DFT results

The etch step (*O)3Si(SH) + H2O(g) → (*O)2Si(OH)(SH) + *OH (H2O breaking the Si-O back bond) on α-cristobalite SiO2(101) with 4.9 single silanols per nm² (1.63 nm² cell) was studied in rev-vdW-DF2//r2SCAN+rVV10 (remark: r2SCAN+rVV10 missed its lab check on barriers), where its activation barrier (from the adsorbed state) equals 1.70 eV, its transition-state energy (relative to the separated reactants) equals 1.18 eV and its reverse barrier equals 0.25 eV.

Within r2SCAN-D4/SMD//B3LYP-D4, the aqueous oxidation of the Si-C bond of SiF3-CH3 (a cluster model of a low-k organosilicate) by HO2⁻ (3 further explicit waters, etchant at 1 mol/L, multistep oxidation) (remark: this method missed its lab check; no saddle was found, so a constrained structure stands in for it; in ωB97M-V/SMD it lies below a neighboring minimum, so is no barrier from that side; a structure keeps a stray imaginary mode) is found to have a Gibbs energy of the first transition state relative to the separated reactants (Si-O forms, 25 °C) of 19.1 kJ/mol.

Within PBE0-D3(BJ)//ωB97X-D3(BJ), gaseous Lu(OH)2 (name: dihydroxolutetium) (remark: not checked against measurements) is found to have a vertical ionization energy of 6.21 eV, an adiabatic ionization energy of 6.11 eV, a vertical electron affinity of 0.76 eV, an adiabatic electron affinity of 0.82 eV and an anion vertical detachment energy of 0.84 eV.

Within ωB97M-V/SMD//B3LYP-D4, the first transition state in the aqueous cleavage of the Si-Si bond of Si(SiH3)F2-SiH3 (a cluster model of silicon) by HF (6 further explicit waters, etchant at 1 mol/L, associative path; at this point: Si-F forms) is found to have a Si-Si Wiberg bond order (bond to the leaving group) of 0.94, an intrinsic atomic orbital charge on the central Si of 1.16 e, an intrinsic atomic orbital charge on the leaving Si of 0.35 e and a Si-F Wiberg bond order (forming bond) of 0.14.

the N + Ge system (two neutral atoms in free space) (lowest electronic state found, relative to the separate atoms) was studied in scalar-relativistic Hartree-Fock (remark: not checked against measurements), where its interaction energy (0.4 Å apart) equals 891.9 eV, its interaction energy (0.45 Å apart) equals 629.6 eV, its interaction energy (0.5 Å apart) equals 455.0 eV, its interaction energy (0.6 Å apart) equals 253.8 eV, its interaction energy (0.7 Å apart) equals 151.8 eV and its interaction energy (0.8 Å apart) equals 94.53 eV.

yttrium atom replacing sulfur in a free-standing 2H-WS2 monolayer was studied in rev-vdW-DF2 (remark: a lower bound, as the guest's own compounds aren't counted; not checked against measurements), where its formation energy when neutral (W-rich, with Y from hcp Y) equals 0.75 eV and its formation energy when neutral (S-rich, with Y from hcp Y) equals 1.99 eV.

Within DFT (r2SCAN), a vacant oxygen site to which H and F have been added near the boundary between an amorphous SiO2 film and the underlying amorphous InGaZnO4 (model #2) (3.2 Å into the amorphous InGaZnO4 from interface 1) (remark: one site in one model; this method missed its lab check) is found to have a O-H bond length (charge state +2) of 0.986 Å, a harmonic O-H stretch wavenumber (charge state +2) of 3348 cm-1, an anharmonic O-H stretch wavenumber (charge state +2) of 3050 cm-1, a harmonic O-D stretch wavenumber (charge state +2) of 2437 cm-1 and an anharmonic O-D stretch wavenumber (charge state +2) of 2282 cm-1.

Nitrogen in an interstitial position (N_{i}) in beta-Ga2O3 [#12] (charge 0, spin 1/2, about C1 symmetry, nucleus: Ga with 1 N at 1.94 Å and 5 O at 1.95 to 2.15 Å, 1.94 Å from the atom with the most spin) was studied in hybrid DFT (HSE06), where its quadrupole coupling eQVzz/h of ⁶⁹Ga equals -26.7 MHz, its field-gradient asymmetry η equals 0.52, its net spin on the atom (in its Voronoi cell) equals -0.002 electrons, its net s spin on the atom (in its PAW sphere) equals -0.006 electrons, its net p spin on the atom (in its PAW sphere) equals -0.006 electrons and its net d spin on the atom (in its PAW sphere) equals 0.003 electrons.

Within DFT (r2SCAN), Ni on Cu's site in CuAl2 [I4/mcm] is found to have a Bader charge of Ni of -2.90 e, a magnetic moment of Ni of 0.0 μB, a relaxation volume of -2.7 Å³, a shortest Ni-Cu distance of 2.42 Å and a shortest Ni-Al distance of 2.50 Å.

wurtzite Zn0.67Mg0.33O with Al on 8.33% of the cation sites and compensating vacancies on 4.17% of the cation sites (stress-free, one quasi-random Zn26Mg16Al4O48 cell) was studied in DFT (PBEsol) (remark: not checked against measurements), where its electromechanical coupling kt² equals 18.1 %.

Within ωB97M-V/C-PCM//B3LYP-D4 with no outer waters and a literature proton hydration energy, the aqueous-phase deprotonation step [Si(C6H5O2)2(OH)2] → [Si(C6H4O2)2(OH)]⁻ + H2O + H⁺ (ligand, in any protonation state: catecholate) (remark: the same calculation in ωB97M-V/SMD missed its lab check) is found to have a pKa at 25 °C of -4.0.

Within scalar-relativistic r2SCAN, an isolated pair of neutral C and Kr atoms (lowest electronic state found) is found to have an energy of the next electron configuration found above the lowest (0.125 Å apart) of 0.19 eV, an energy of the next electron configuration found above the lowest (0.15 Å apart) of 0.30 eV, an energy of the next electron configuration found above the lowest (0.2 Å apart) of 0.01 eV, an energy of the next electron configuration found above the lowest (0.25 Å apart) of 0.24 eV, an energy of the next electron configuration found above the lowest (0.3 Å apart) of 0.08 eV and an energy of the next electron configuration found above the lowest (0.35 Å apart) of 0.57 eV.

an adlayer of Al(CH3) on Al/Ir-terminated IrAl(110) (1.02 nm² cell) was studied in rev-vdW-DF2, where its work function (8.8 per nm²) equals 3.71 eV, its mean Bader charge per adsorbate (8.8 per nm²) equals 0.96 e and its work function (9.8 per nm²) equals 4.02 eV.

gaseous GaBr3(C2H4) (name: tribromo(ethylene)gallium) was studied in ωB97M-V without VV10//ωB97X-D3(BJ) (remark: not checked against measurements), where its mean static electronic polarizability equals 17.8 Å³.

Within RPBE//rev-vdW-DF2, Cl–H bond scission in adsorbed HCl on Ir(111) with a Cl precoverage of 6.8 × 10^14 cm⁻² (1.03 nm² cell) (remark: any barrier to entering the layer is left out) is found to have an energy of the transition state relative to the gas-phase reactant of 0.45 eV.

Within scalar-relativistic r2SCAN, the Si + Ru system (two neutral atoms in free space) (lowest electronic state found, head-on collision, by centre-of-mass energy) (remark: not checked against measurements) is found to have a distance of closest approach (at 1 eV) of 1.610 Å, a distance of closest approach (at 3 eV) of 1.552 Å, a distance of closest approach (at 10 eV) of 1.420 Å, a distance of closest approach (at 30 eV) of 1.230 Å, a distance of closest approach (at 100 eV) of 0.995 Å and a distance of closest approach (at 300 eV) of 0.762 Å.

Within hybrid DFT (HSE06), the germanium-nitrogen pair (Ge_{Al}–N_{i}) in AlN (in its lowest form at each charge) (remark: not checked against measurements) is found to have a lowest principal value of the elastic dipole (positive if it expands the crystal) (charge -2, Fermi level at the valence band top) of 11.5 eV, a middle principal value of the elastic dipole (positive if it expands the crystal) (charge -2, Fermi level at the valence band top) of 17.9 eV and a highest principal value of the elastic dipole (positive if it expands the crystal) (charge -2, Fermi level at the valence band top) of 28.3 eV.

[Sb(OH)6]⁻(aq) (octahedral, singlet) was studied in ωB97M-V/SMD//B3LYP-D4 with no outer waters, where its lowest Wiberg bond order from Sb to hydroxide equals 0.56 and its highest Wiberg bond order from Sb to hydroxide equals 0.57.

Within DFT (r2SCAN), an O atom (bonded to 2 In and 1 Ga; 2.89 Å from the defect) at an O vacancy holding two H (charge +2; as one H on metal and a hydroxyl; the missing O was bonded to 3 In; nearest metals In at 2.1 Å, In at 2.5 Å, Zn at 2.8 Å, In at 2.9 Å and Zn at 3.4 Å) in non-crystalline In–Ga–Zn oxide with [In]:[Ga]:[Zn] = 4:2:3 (remark: such values missed their lab check; a learned potential made the glass) is found to have a quadrupole coupling C_Q of ¹⁷O of 5.12 MHz and a field-gradient asymmetry η of 0.36.

Bis(2,4-dimethylpentadienyl)ruthenium adsorbed on a full inhibitor layer of acetic acid (bound by AcOH + NH2* → C2H3O2* + NH3; 4.3 per nm²), less one molecule per cell, on amorphous Si3N4 with surface densities of 4.3 NH2 and 4.3 NH per nm² (1.16 nm² cell) was studied in transition-state theory on optB88-vdW//r2SCAN+rVV10 (remark: not checked against measurements; one patch of a glass that a learned potential made; the slab has a lower form; with estimated vibrations), where its Arrhenius activation energy of molecular desorption (250 °C) equals 0.97 eV, its log10 of the rate constant of molecular desorption in s⁻¹ (150 °C) equals 7.4, its log10 of the rate constant of molecular desorption in s⁻¹ (250 °C) equals 9.6 and its log10 of the rate constant of molecular desorption in s⁻¹ (350 °C) equals 11.1.

regular silicon-oxygen bond near the interface of amorphous ZrO2 on amorphous SiO2 (1.4 Å into the amorphous SiO2 from interface 1, total charge 0, reaction: Si-O + H2 → Si-H + H-O) was studied in HSE06 + transition-state theory with a kT/h prefactor (remark: one path at one site in one model; the products have a lower arrangement; not checked against measurements), where its log10 of the zero-point-corrected reverse rate per second (at 125 °C) equals 0.9 and its log10 of the zero-point-corrected reverse rate per second (at 400 °C) equals 6.0.

Within r2SCAN+rVV10, B4-type GaN with 33.3% of its cation sites occupied by Sc, columnar dopant ordering along the c axis (stress-free, Ga32Sc16N48 cell, uniform polarization reversal through the layered hexagonal structure) (remark: this method missed its lab check; real films switch at far lower fields) is found to have an intrinsic coercive field from the path's steepest slope (forward) of 23.3 MV/cm and an intrinsic coercive field from the path's steepest slope (backward) of 23.3 MV/cm.

the gas-phase ligand exchange Nb((CH3)3CN)(N(CH3)2)3 + Al(CH3)3 → Nb((CH3)3CN)(N(CH3)2)2(CH3) + Al(N(CH3)2)(CH3)2 was studied in ωB97X-D3(BJ), where its reaction entropy at 298 K and 1 bar equals 10.8 J/(mol K) and its zero-point contribution to the reaction enthalpy equals 2.2 kJ/mol.

The carbon-carbon pair (C_{i}–C_{i}) in diamond (C) (charge +1, spin 1/2, about C2h symmetry, nucleus: C with 4 C at 1.52 to 1.65 Å, 2.44 Å from the atom with the most spin, mean of 2 alike) was studied in hybrid DFT (HSE06), where its isotropic ¹³C hyperfine coupling a equals 9.23 MHz, its axial ¹³C hyperfine coupling b (A∥ = a + 2b) equals 1.82 MHz, its net spin on the atom (in its Voronoi cell) equals 0.010 electrons, its net s spin on the atom (in its PAW sphere) equals 0.001 electrons and its net p spin on the atom (in its PAW sphere) equals 0.004 electrons.

Within scalar-relativistic MP2, the Te + Hf system (two neutral atoms in free space) (lowest electronic state found, head-on collision, by centre-of-mass energy) (remark: not checked against measurements; lacks spin-orbit coupling, which matters here) is found to have a distance of closest approach (at 1 eV) of 1.956 Å, a distance of closest approach (at 3 eV) of 1.897 Å, a distance of closest approach (at 10 eV) of 1.757 Å, a distance of closest approach (at 30 eV) of 1.545 Å and a distance of closest approach (at 100 eV) of 1.252 Å.

C on Si's site near the interface of SiO2 on the polar faces of 4H-SiC (3.8 Å into the 4H-SiC from interface 2, the C face, (000-1), of 4H-SiC against SiO2, at a site bonded to 4 C) was studied in HISS (remark: one site in one model; one charge is only metastable; its depth differs with its charge; the same calculation in HSE06 missed its lab check), where its transition level above valence band of 4H-SiC (+1/0) equals -0.01 eV.

Within r2SCAN+rVV10//rev-vdW-DF2, the surface reaction H2O* + Cl* → HCl* + OH* on the Si-terminated (112) surface of tetragonal MoSi2 (remark: the same calculation in rev-vdW-DF2 missed its lab check; a lower minimum lies just before the saddle; the top lies below the separated reactants or products) is found to have an activation barrier from the separately adsorbed reactants of 0.33 eV.

The reaction Ru(tmm)(CO)3 → Ru(tmm)(CO)2* + CO* (Ru(tmm)(CO)3 = tricarbonyl(trimethylenemethane)ruthenium) at a full inhibitor layer of hexafluoroacetylacetone (enol) (bound by Hhfac → C5HO2F6* + ½ H2; 2.7 per nm²) on clean (111) facet of Cu (1.48 nm² cell, gas at 10 Pa) was studied in transition-state theory on optB88-vdW//r2SCAN+rVV10 (remark: not checked against measurements; a higher saddle may lie on the way; a product has no bond to the surface, and might desorb; from a constrained structure, not a true saddle; the inhibitors move aside, over an unknown barrier; the product can fall back, so it assumes a further step that takes 1 s; with estimated vibrations), where its log10 of the net rate per site in s⁻¹, ignoring competing reactions (150 °C) equals -22.5, its log10 of the net rate per site in s⁻¹, ignoring competing reactions (250 °C) equals -20.7 and its log10 of the net rate per site in s⁻¹, ignoring competing reactions (350 °C) equals -19.5.

Within RPBE on rescaled r2SCAN geometries, an unsupported (110) film with a thickness of 0.75 nm, made of CoSi2 [#225] (4 atomic layers, with 5 O atoms/nm² adsorbed in an ordered layer on the top face, 300 K, current along [1-10]) (remark: not checked against measurements) is found to have a ballistic conductance per width (Fermi level shifted by -0.2 eV) of 6.56 G₀/nm, a ballistic conductance per width (Fermi level shifted by -0.1 eV) of 6.18 G₀/nm, a ballistic conductance per width (Fermi level shifted by +0.1 eV) of 6.29 G₀/nm and a ballistic conductance per width (Fermi level shifted by +0.2 eV) of 6.33 G₀/nm.

An O atom (bonded to 2 In, 1 Ga and 1 Zn; 2.87 Å from the defect) at interstitial H (charge +1; as a hydroxyl; nearest metals Zn at 2.2 Å, In at 2.6 Å, Ga at 2.7 Å, In at 2.8 Å and Ga at 2.9 Å) in a-InGaZnO4 was studied in LAK on r2SCAN geometries (remark: such values missed their lab check; a learned potential made the glass), where its quadrupole coupling C_Q of ¹⁷O equals -1.70 MHz.

The vacancy-fluorine pair (v_{Ge}–F_{i}) in Ge (net spin 2 μB at charge -1 and 1 μB at charge -2) was studied in DD-r2SCAN (remark: the spin is unsure; one vibration describes it poorly; such values missed their lab check), where its Huang Rhys factor (charge -1, from the geometry of charge -2) equals 14, its effective phonon energy (charge -1, along the -1/-2 configuration coordinate) equals 9 meV, its Huang Rhys factor (charge -2, from the geometry of charge -1) equals 14, its effective phonon energy (charge -2, along the -1/-2 configuration coordinate) equals 10 meV and its emission width at 0 K (hole capture at charge -2) equals 0.05 eV.

gaseous (CF3)2CFCO was studied in ωB97M-V//ωB97X-D3(BJ) (remark: not checked against measurements), where its adiabatic electron affinity (the anion is in loosely held pieces) equals 2.65 eV.